{"compound": "free-standing rs-GaN(100) (bulk space group Fm-3m, thickness of 8 cation layers)", "system": "2×2 lateral supercell (A = 36 Å²), top and bottom surfaces each carrying 2 H₂O", "method": "r²SCAN on r²SCAN+rVV10 geometries", "remark": "not checked against measurements; it may have no barrier to the lower form; only metastable", "E − E(bulk P63mc wurtzite + free H₂O) at 0 K [meV per cation]": 731.6}